Calculated properties

r2SCAN+rVV10 run on BCl₃ on 1 ML Cl-capped Si(111) (one Cl atop each top Si), associative (non-dissociative) adsorption at 0.87 nm⁻² (remark: not checked against measurements) finished: adsorption energy E_ads (negative = exothermic) = -0.28 eV
ωB97M-V//ωB97X-D3(BJ) run on dissociation of gaseous Mo(CO)₅(N₂) into Mo(CO)₅ and N₂ (remark: not checked against measurements) finished: bond dissociation energy D_0 = 0.77 eV